Calculated properties

LAK run on Pt finished: Pt spin moment = 0.59 Bohr magnetons